Computed values

## CuPdF4 (P21/c)
r2SCAN and HSE06 results
ν of the strongest IR band: 496 cm^-1
integrated molar absorption coefficient of the strongest IR band: 349 km/mol
IR intensity summed over all modes: 1165 km/mol
largest ωLO among the polar modes: 626 cm^-1